First-principles data

the polar Pca2₁ phase of ZrO2 with 6.25 cat.% Sc and compensating vacancies on 1.56% of O sites (ε_biax = +3%, (111) film, one Zr30Sc2O63 SQS, monodomain, axes: 1 long, 3 along P (P = 0 in fluorite)) was studied in r2SCAN+rVV10 (remark: not checked against measurements; the polar phase is strongly distorted), where its C11 equals 228 GPa, its C22 equals 348 GPa, its C33 equals 363 GPa, its C23 equals 100 GPa, its C13 equals 53 GPa and its C12 equals 70 GPa.